compound	space group	theory	remark	result
SiO2–Au3Ba interface	-	r²SCAN	a learned potential made the glass	effective gate work function φm,eff 3.02 eV; vacuum work function of the electrode cleaved from the insulator 1.96 eV; work per unit area to separate the interface without relaxation 1.03 J m-2
Sn(100) in contact with wurtzite-structured ZnO(11−20)	-	r2SCAN+rVV10	-	interface distance d_int 2.31 Å
tetragonal CrO2(100)/cubic ScB12(110) junction	-	r2SCAN+rVV10	-	W_sep 4.22 J m-2; minimum interfacial distance 1.36 Å; contact potential across the interface 0.989 eV
Fm-3m Li2O(111) on P63mc BeO(0001)A	-	r2SCAN+rVV10 with HSE06 band edges	-	barrier height for holes going from Li2O to BeO 1.76 eV; barrier height for electrons going from BeO to Li2O -1.17 eV
film of cubic CaS(100) on β-ZrMo2O8(001)	-	r2SCAN+rVV10 with HSE06 band edges	-	barrier height for holes going from CaS to ZrMo2O8 2.94 eV; barrier height for electrons going from ZrMo2O8 to CaS 2.01 eV
B2Co2Fe5	I4_1/amd	r²SCAN	-	net magnetic moment μ 1.85 μB per atom
Cr(110)–PdSe2 monolayer interface	-	r2SCAN+rVV10	the sheet didn't stay whole	energy per unit area to separate the interface into unrelaxed slabs 5.04 J m-2; vertical distance between the monolayer and the surface 1.92 Å; contact work function 5.12 eV; E_vac(with sheet) − E_vac(without sheet) 0.163 eV
K(110) on LiF(110) (rock salt structure)	-	r2SCAN+rVV10	this method failed a lab check: a work of adhesion's change between two substrates	W_sep 0.270 J m-2; work of adhesion (capped at twice the metal surface energy) 0.265 J m-2; angle of contact 0 deg